Computed values

Crystal & Space group & System & Method & Remark & Result \\
\hline
CoSi4 & I4/mmm & interstitial H & DFT-r2SCAN & - & binding energy of one added H atom -0.60 eV; volume that one added H atom takes up 4.9 Å³; change of the cell's net moment with one H atom added 0.00 μB \\
Fe2P-type palladium silicide & - & interstitial H atom & DFT-r2SCAN & in a cell of 18 atoms & binding energy of one added H atom -0.72 eV; volume that one added H atom takes up 4.3 Å³ \\
Pd4YLa & Cmcm, orthorhombic & interstitial H atom & DFT-r2SCAN & - & binding energy of one added H atom 0.32 eV; volume that one added H atom takes up 5.3 Å³; change of the cell's net moment with one H atom added 0.00 μB \\
Pt8RhRe2 & C2/m, monoclinic & interstitial H atom & DFT-r2SCAN & - & binding energy of one added H atom -0.42 eV; volume that one added H atom takes up 2.8 Å³; change of the cell's net moment with one H atom added 0.00 μB \\
L12 Cu3Ag & Pm-3m & interstitial H & DFT-r2SCAN & - & binding energy of one added H atom -0.22 eV; volume that one added H atom takes up 2.4 Å³; change of the cell's net moment with one H atom added 0.00 μB \\
BiPbPd6 & P4/mmm, tetragonal & interstitial H atom & DFT-r2SCAN & - & binding energy of one added H atom -0.10 eV; volume that one added H atom takes up 1.7 Å³; change of the cell's net moment with one H atom added 0.00 μB \\
Ta2S & Pbcm & interstitial H & DFT-r2SCAN & - & binding energy of one added H atom 0.15 eV; volume that one added H atom takes up 1.8 Å³; change of the cell's net moment with one H atom added 0.00 μB \\
Ba8Pt5 & Amm2 & interstitial H & DFT-r2SCAN & - & binding energy of one added H atom 0.59 eV; volume that one added H atom takes up 2.6 Å³; change of the cell's net moment with one H atom added 0.00 μB \\
UMg3N4 & P2/c, monoclinic & interstitial H atom & DFT-r2SCAN & - & binding energy of one added H atom -0.47 eV; volume that one added H atom takes up 4.3 Å³; change of the cell's net moment with one H atom added 1 μB \\
Zr5HfN4 & C2/m, monoclinic & interstitial H atom & DFT-r2SCAN & - & binding energy of one added H atom 0.87 eV; volume that one added H atom takes up -0.4 Å³; change of the cell's net moment with one H atom added 0.00 μB \\
AlHf2N MAX phase & - & interstitial H atom & DFT-r2SCAN & - & binding energy of one added H atom 0.15 eV; volume that one added H atom takes up -0.1 Å³; change of the cell's net moment with one H atom added 0.00 μB \\
Co7Ge & Pmm2, orthorhombic & interstitial H atom & DFT-r2SCAN & - & binding energy of one added H atom -0.18 eV; volume that one added H atom takes up 1.5 Å³ \\
La12Ni6Ag & Im-3 & interstitial H & DFT-r2SCAN & - & binding energy of one added H atom 0.90 eV; volume that one added H atom takes up 3.0 Å³; change of the cell's net moment with one H atom added 0.00 μB \\
BaMg2 & P63/mmc & interstitial H & DFT-r2SCAN & in a cell of 12 atoms & binding energy of one added H atom 0.38 eV; volume that one added H atom takes up 1.6 Å³ \\
Pd2Te & Pnma & interstitial H & DFT-r2SCAN & - & binding energy of one added H atom -0.46 eV; volume that one added H atom takes up 3.6 Å³; change of the cell's net moment with one H atom added 0.00 μB \\
Ru7Ba2O18 & P-1, triclinic & interstitial H atom & DFT-r2SCAN & - & binding energy of one added H atom 0.86 eV; volume that one added H atom takes up 2.6 Å³; change of the cell's net moment with one H atom added 0.99 μB \\
ZnNi2La2 & Immm, orthorhombic & interstitial H atom & BEEF-vdW & - & binding energy of one added H atom 0.31 eV; volume that one added H atom takes up 4.7 Å³; change of the cell's net moment with one H atom added 0.00 μB \\
NiRhAs & Pnma & interstitial H & DFT-r2SCAN & - & binding energy of one added H atom -0.94 eV; volume that one added H atom takes up 4.3 Å³; change of the cell's net moment with one H atom added 0.00 μB \\
hexagonal GaPtMn & P6_3/mmc, hexagonal & interstitial H atom & DFT-r2SCAN & - & binding energy of one added H atom -0.81 eV; volume that one added H atom takes up 5.6 Å³; change of the cell's net moment with one H atom added 0.00 μB \\
BiPt3Ba6 & P2_1/m, monoclinic & interstitial H atom & r2SCAN+rVV10 & - & binding energy of one added H atom 0.54 eV; volume that one added H atom takes up 1.1 Å³; change of the cell's net moment with one H atom added 0.00 μB \\
CoB (cobalt monoboride) & Pnma, orthorhombic & interstitial H atom & BEEF-vdW & in a cell of 16 atoms & binding energy of one added H atom -1.37 eV; volume that one added H atom takes up 2.7 Å³ \\
Zn5Cu2Ru & I4/mmm, tetragonal & interstitial H atom & DFT-r2SCAN & in a cell of 16 atoms & binding energy of one added H atom -0.43 eV; volume that one added H atom takes up 3.5 Å³ \\
In5Ni2Sc4 & P2/m, monoclinic & interstitial H atom & DFT-r2SCAN & - & binding energy of one added H atom 0.63 eV; volume that one added H atom takes up 2.8 Å³; change of the cell's net moment with one H atom added 0.00 μB \\
Nb4TaC4 & I4/m, tetragonal & interstitial H atom & DFT-r2SCAN & - & binding energy of one added H atom 0.33 eV; volume that one added H atom takes up -0.2 Å³; change of the cell's net moment with one H atom added 0.00 μB \\
Mn2Fe7 & P-3m1 & interstitial H & DFT-r2SCAN & - & binding energy of one added H atom 0.03 eV; volume that one added H atom takes up 1.5 Å³; change of the cell's net moment with one H atom added -0.41 μB; net moment lost on adding one H atom 0.41 μB \\
ZrSc4N5 & Immm, orthorhombic & interstitial H atom & DFT (LDA) & - & binding energy of one added H atom -1.03 eV; volume that one added H atom takes up 2.6 Å³; change of the cell's net moment with one H atom added 0.00 μB \\
V5C2 & C2/c, monoclinic & interstitial H atom & DFT-r2SCAN & - & binding energy of one added H atom 0.39 eV; volume that one added H atom takes up 1.3 Å³; change of the cell's net moment with one H atom added 0.00 μB \\
Pd15Sb & P4/mmm, tetragonal & interstitial H atom & DFT-r2SCAN & - & binding energy of one added H atom 0.17 eV; volume that one added H atom takes up 3.8 Å³; change of the cell's net moment with one H atom added -1.14 μB \\
monoclinic tridymite (silica) & Cc, monoclinic & interstitial H atom & DFT-r2SCAN & - & binding energy of one added H atom -2.27 eV; volume that one added H atom takes up 5.0 Å³; change of the cell's net moment with one H atom added 1 μB \\
Pb16Zr12Ti3RuO48 & P1 & interstitial H & DFT-r2SCAN & - & binding energy of one added H atom 0.02 eV; volume that one added H atom takes up 9.7 Å³; change of the cell's net moment with one H atom added -1 μB \\
IrZn4 & I4/m & interstitial H & DFT-r2SCAN & in a cell of 15 atoms & binding energy of one added H atom -0.46 eV; volume that one added H atom takes up 4.6 Å³ \\
In2Al4O9 & P-3c1 & interstitial H & DFT-r2SCAN & may include the filling of a band & binding energy of one added H atom -2.67 eV \\